First-principles data

Q: What does HSE06-D3(BJ)//r²SCAN+rVV10 give for the etch step (*Br)2(*O)2HfBr2 → the surface without it + HfBr4(g) (HfBr4 leaving; once the site has reacted with 4 HBr) on amorphous HfO2 with an unpassivated surface (1.19 nm² slab cell) (remark: not checked against measurements; a lower path may exist; it's only for a move to another site; one patch of a glass that a learned potential made; other bonds change too; the saddle may be that of another motion)?
A: The overall barrier (largest rise from any state to a later one, desorption included) is 2.91 eV.

Q: What does rev-vdW-DF2//r²SCAN+rVV10 give for the reaction Mo(C6H6)2 → Mo(C6H6)* + C6H6 on amorphous SiO2 with 4.1 OH per 100 Å² of surface (in-plane cell area 1.45 nm²) (remark: not checked against measurements; a structure isn't fully relaxed; one patch of a glass that a learned potential made; the slab has a lower form)?
A: The reaction energy (from the separated reactants to the separated products) is 2.28 eV.

Q: What does r²SCAN on r²SCAN+rVV10 geometries give for an F atom (bonded to Al of the surface; accepting an H bond from F, accepting 2 H bonds from N) of reacted F2 (split into HF (with H from the slab, with no bond to the surface) and F (on Al)) on AlN(0001) with NH2 (θ = 3/4) and NH3 (θ = 1/4) coadsorbed on separate top-layer Al atoms (surface coverage 1.00 nm⁻²) (remark: the slab has an unscreened polarization field; other products may be lower)?
A: The Bader charge of F (ground state) is -0.88 e, the Bader charge of F (with the core hole, counting its charge) is -0.06 e and the adsorbate's gain of Bader electrons with the core hole (which overstates the charge transfer) is 0.15.

Q: What does binary-encounter-Bethe (BEB) theory on Hartree-Fock orbitals with an ωB97M-V threshold give for gaseous GaF3(NHMe2) (name: (dimethylamine)trifluorogallium) (remark: not checked against measurements)?
A: The total electron-impact ionization cross section at 100 eV is 12.1 Å², the total electron-impact ionization cross section at 200 eV is 10.8 Å², the total electron-impact ionization cross section at 500 eV is 7.05 Å² and the total electron-impact ionization cross section at 1000 eV is 4.50 Å².

Q: What does dielectric-dependent range-separated hybrid r²SCAN give for Pd substituting for Mo in free-standing monolayer 2H-MoSe2 (remark: the defect holds the carrier little better than the perfect sheet does; a charge is only barely stable; such values missed their lab check)?
A: The transition level above valence band (-1/-2) is 2.43 eV, the transition level below conduction band (-1/-2) is 0.00 eV and the transition level relative to the vacuum level (-1/-2) is -3.55 eV.

Q: What does ωB97X-D3(BJ) give for the reactant complex (RC) for the ligand-exchange reaction AlCl3 + SiH2I2 → AlCl2I + SiH2ClI in the gas phase (singlet state)?
A: The Si-Cl distance (bond that the reaction forms) is 3.39 Å and the Si-Cl Mayer bond order (bond that the reaction forms) is 0.06.

Q: What does r²SCAN+rVV10 give for isolated V atom on substrate-free 1T-PtSe2 single layer with a cross-layer Se vacancy pair on nearest-neighbour top and bottom sites (remark: not checked against measurements; may not be converged; a trap on the path costs more to leave; leaving the opening costs more)?
A: The barrier to pass through the sheet from where it lands is 0.58 eV.

Q: What does rev-vdW-DF2 give for an adlayer of RuCp on Ru(10-11) (1.59 nm² cell)?
A: The work function (2.5 per nm²) is 4.18 eV, the mean Bader charge per adsorbate (2.5 per nm²) is 0.01 e, the work function (3.2 per nm²) is 4.10 eV, the mean Bader charge per adsorbate (3.2 per nm²) is -0.02 e, the work function (3.8 per nm²) is 4.00 eV and the mean Bader charge per adsorbate (3.8 per nm²) is -0.04 e.

Q: What does binary-encounter-Bethe (BEB) theory on Hartree-Fock orbitals with an ωB97M-V threshold give for gaseous AlMe(Me-amd) (name: (N,N'-dimethylacetamidinato)(methyl)aluminium) (remark: not checked against measurements)?
A: The peak total electron-impact ionization cross section is 20.2 Å² and the electron energy at the peak of the ionization cross section is 71 eV.

Q: What does r²SCAN+rVV10 give for a gain peak (mostly the symmetric C-H stretch of CH3 bonded to N) in the infrared difference spectrum (after less before, reacting groups only, field normal to the surface, 20 cm-1 line width) of the step O-H* + Hf(NEtMe)4 → O-Hf(NEtMe)3* + HNEtMe on Ge(100)-(2×1), with one OH and one H on each dimer, and every OH on the same side of the row (1.3 nm² cell) (remark: not checked against measurements; this method's intensities are noisy on Si and Ge, and weak ones by twofold or more; the product may have lower forms)?
A: The infrared intensity gained (per cell, as that of one line of the same height) is 150 km/mol.

Task: estimate the rev-vdW-DF2 result for layer of Ta adatoms on the Si-terminated (10-12) surface of TaSi2 (slab cell with a surface area of 1.53 nm²) (remark: not checked against measurements).
Answer: mean formation energy per adsorbate (0.7 per nm², against Ta(s)) 0.92 eV

Q: What does CCSD(T)//ωB97X-D3(BJ) give for the reaction TiH3(SH)(g) → TiH2(SH)(g) + H(g) (remark: not checked against measurements)?
A: The bond dissociation energy at 0 K is 2.41 eV.

Task: estimate the RPBE//rev-vdW-DF2 result for CCCHCHO(ads) → CCCHCO(ads) + H(ads) on the Cu(111) surface (remark: the top lies below the separated reactants or products).
Answer: activation barrier from the adsorbed reactant 0.90 eV

Q: What does optB88-vdW//rev-vdW-DF2 give for the step in which adsorbed H2O and adsorbed Cl react to give adsorbed HCl and adsorbed OH on Ir(111) (remark: not checked against measurements)?
A: The reaction energy (each species adsorbed separately) is 1.34 eV.

Task: estimate the rev-vdW-DF2 result for SiCl3F* on Si-terminated Mo3Si(110) (remark: this method missed its lab check on binding energies).
Answer: harmonic free energy of adsorption at 10 Pa (200 °C) 0.80 eV, harmonic free energy of adsorption at 10 Pa (300 °C) 1.03 eV and harmonic free energy of adsorption at 10 Pa (400 °C) 1.27 eV

Task: estimate the HSEsol result for Li on Zn's site next to Zn on Ga's site in InGaZnO4 in P2/m (with its cations ordered, in its lowest form at each charge) (remark: the supercell may bias an open shell's anisotropy; not checked against measurements).
Answer: lowest principal value of the elastic dipole (positive if it expands the crystal) (charge -1, Fermi level at the valence band top) -0.5 eV, middle principal value of the elastic dipole (positive if it expands the crystal) (charge -1, Fermi level at the valence band top) 2.1 eV and highest principal value of the elastic dipole (positive if it expands the crystal) (charge -1, Fermi level at the valence band top) 2.5 eV

Q: What does HSE06 (partly with r²SCAN force constants) + T-matrix and Boltzmann transport give for a Si-for-P substitution (SiP) in cubic aluminum monophosphide (-1 charge state, 1 × 10²⁰ defects per cm³, excluding phonon scattering by free carriers) (remark: the same calculation in r2SCAN missed its lab check on dopants that give free carriers; the defect's scattering is probably a little low; the change in the bonds probably reaches beyond the atoms calculated)?
A: The mean phonon-defect scattering rate from the force-constant change alone (1 THz) is 0.014 ns⁻¹, the mean phonon-defect scattering rate from the force-constant change alone (1.5 THz) is 0.078 ns⁻¹, the mean phonon-defect scattering rate from the force-constant change alone (2 THz) is 0.29 ns⁻¹, the mean phonon-defect scattering rate from the force-constant change alone (3 THz) is 3.3 ns⁻¹, the mean phonon-defect scattering rate from the force-constant change alone (4 THz) is 29 ns⁻¹ and the mean phonon-defect scattering rate from the force-constant change alone (6 THz) is 32 ns⁻¹.

Task: estimate the r²SCAN on HSE06 geometries result for a Si-for-Zr substitution (SiZr) in monoclinic zirconium(IV) oxide in P21/c (charge -1, spin 1/2, about C1 symmetry, nucleus: O with 3 Zr at 2.06 to 2.17 Å, 2.82 Å from the atom with the most spin) (remark: in a test radical the isotropic part was over 25% off the all-electron value).
Answer: isotropic ¹⁷O hyperfine coupling a -27.6 MHz and axial ¹⁷O hyperfine coupling b (A∥ = a + 2b) -2.36 MHz

Task: estimate the hybrid DFT (HSE06) result for the O–H complex (O_i–H_i) in β-trisilicon tetranitride (total spin moment of 0 μB in the +1 charge state and 1 μB in the 0 charge state) (remark: one charge is never the lowest (negative U)).
Answer: mass-weighted displacement ΔQ between the charge states (+1/0) 2.81 amu^½ Å and largest displacement of an atom between the charge states (+1/0) 0.53 Å

Task: estimate the r²SCAN ΔSCF on r²SCAN+rVV10 geometries result for a C atom (bonded to H and 2 C; one of 4 alike) of intact adsorbed benzotriazole on bare α-Al2O3(0001) (coverage 0.73 per nm²) (remark: its lab check passed, but had no case like this; less sure, as electrons probably drifted into a level that the hole pulls down).
Answer: core-level C 1s binding energy (from the vacuum level of the adsorbate-free surface, calibrated to one measured line) 290.21 eV

Task: estimate the ωB97M-V//r²SCAN+rVV10 result for the reaction Y* + F* + HNMe2(g) → Y(NMe2)* + HF(g) at a top Y atom (originally bonded to 8 F) on YF3 (010) surface (1.66 nm² slab cell) (remark: not checked against measurements).
Answer: reaction energy of the ligand's uptake 1.43 eV

Task: estimate the ωB97M-V//ωB97X-D3(BJ) result for the gas-phase EI fragmentation MgClI + e⁻ → [MgCl]⁺ + I + 2e⁻ (remark: not checked against measurements).
Answer: thermochemical threshold energy at 0 K 11.01 eV

Task: estimate the collision theory for hard spheres 5 Å across result for the gas-phase reaction RuO4 + Si(NH2)3 → RuO3 + Si(O)(NH2)3 (second reactant: a molecular model of a K centre, which is a threefold Si with an unpaired electron; surface modeled: silicon nitride) (remark: not checked against measurements; no saddle was found, and the real rate may be far lower; the pair has a much lower bound form, so the molecule may stay on the site instead; one step's saddle wasn't found in DFT; the pair may be trapped as a complex).
Answer: log10 of an upper bound on the rate constant in cm³ molecule⁻¹ s⁻¹ (100 °C, high-pressure limit) -9.5, log10 of an upper bound on the rate constant in cm³ molecule⁻¹ s⁻¹ (200 °C, high-pressure limit) -9.5, log10 of an upper bound on the rate constant in cm³ molecule⁻¹ s⁻¹ (300 °C, high-pressure limit) -9.4 and log10 of an upper bound on the rate constant in cm³ molecule⁻¹ s⁻¹ (400 °C, high-pressure limit) -9.4

Q: What does ωB97M-V/SMD//B3LYP-D4 give for the aqueous cleavage of the Si-Si bond of Si(OSiH3)(SiH3)(OH)-SiH3 (a cluster model of silicon with oxygen) by HF (explicit solvation by 3 further H2O, 1 mol dm⁻³ etchant, by an associative mechanism) (remark: this method missed its lab check)?
A: The Gibbs energy of the reactant complex relative to the separated reactants (25 °C) is 20.5 kJ/mol, the Gibbs energy of the intermediate relative to the separated reactants (adduct, 25 °C) is 51.6 kJ/mol, the Gibbs energy of the second transition state relative to the separated reactants (Si-Si breaks and 3 H transfers, 25 °C) is 72.7 kJ/mol and the Gibbs energy of the product complex relative to the separated reactants (25 °C) is -116.6 kJ/mol.

Q: What does r²SCAN+rVV10 give for w-GaN:Lu with Lu at 8.33% of cation sites ((0001) film, -1% biaxial strain, one Ga44Lu4N48 SQS) (remark: not checked against measurements)?
A: The static permittivity perpendicular to c (at fixed strain) is 9.58 and the static permittivity along c (at fixed strain) is 10.89.

Task: estimate the r²SCAN+SOC + Boltzmann transport with a constant mean free path result for cubic Ag1 Cd1 Sb1 in F-43m (r2SCAN-optimized geometry) (remark: the same calculation in r2SCAN missed its lab check; without dispersion, so weakly bound layers or chains may lie too far apart; the mean Hall coefficient's sign depends on the scattering that is assumed).
Answer: ordinary weak-field Hall coefficient at 295 K (negative if electron-like) -0.704 ×10⁻¹⁰ m³/C

Task: estimate the DFT (r2SCAN) result for an O vacancy holding one H in amorphous In-Si oxide (In:Si = 5:1) (charge 0, with H bonded to In at 1.75 Å, and 2.53 Å from the nearest O) (remark: a learned potential made the glass).
Answer: Bader charge of H -0.40 e

Task: estimate the rev-vdW-DF2 on r²SCAN+rVV10 geometries result for free-standing h-BN monolayer with one hexagonal ring removed and its 6 rim atoms each terminated with one H, plus one Ag adatom (remark: not checked against measurements).
Answer: barrier to pass through the sheet from where it lands 0.86 eV

Task: estimate the r²SCAN on r²SCAN+rVV10 geometries result for one NH3 molecule in amorphous hydrogenated carbon (a-C:H) containing 36 at.% hydrogen (C96H54 model) (most favorable site in one cell, center to nearest glass atom 2.67 Å before insertion, shortest contact after insertion 2.36 Å for H–H) (remark: not checked against measurements; the glass is a bond-switching model; for the intact gas, which may also react with the glass).
Answer: solution energy (from the free gas, negative if bound) -0.22 eV

Task: estimate the DFT-PBEsol result for a single Ti adatom on θ-TaN(0001), with a full layer of NH in the places of the next N (including reactions with the surface) (remark: the same calculation in r2SCAN+rVV10 missed its lab check; it reacts with the surface, and a lower structure may well be missing; an idealized termination).
Answer: binding energy against the free atom (positive if bound) 7.15 eV

Task: estimate the RPBE result for a Ni-for-W substitution (NiW) in tetragonal tungsten silicide in I4/mmm (remark: not checked against measurements).
Answer: formation energy relative to that of Ni's most stable site (extreme W-rich limit, where a native defect costs no energy) 4.23 eV, formation energy relative to that of Ni's most stable site (extreme Si-rich limit, where a native defect costs no energy) 0.00 eV and formation energy relative to that of Ni's most stable site (chemical potentials midway between their two extremes) 0.59 eV

Task: estimate the RPBE//r²SCAN+rVV10 result for the reaction Mn(NH3)* + NH3(g) → Mn(NH3)2* at a top Mn atom (originally bonded to 5 Cl) on MnCl2 (10-14) surface (1.58 nm² slab cell) (remark: not checked against measurements).
Answer: reaction energy of the ligand's uptake -0.32 eV